Simulation summary

1. scandium antimonide (100)/tetragonal molybdenum dioxide (100): r2SCAN+rVV10 work of separation 1.15 J/m², shortest distance across 1.93 Å, contact potential -1.87 eV
2. CaIr₂P₂(0001)/erbium oxyselenide (0001) junction: r2SCAN+rVV10 with HSE06 band edges (remark: 4f levels left out) valence offset (film less substrate) 0.67 eV, conduction offset (film less substrate) -1.63 eV
3. platinum diselenide/BiClTe van der Waals heterostructure: r2SCAN+rVV10 binding energy 12.91 meV/Å², spacing 3.557 Å, interface dipole 0.087 eV
4. monolayer h-BN on Bi(0001): r2SCAN+rVV10 unrelaxed work of separation 0.224 J/m², spacing 3.62 Å, work function of the contact 4.073 eV, change of vacuum level on adding the sheet -0.250 eV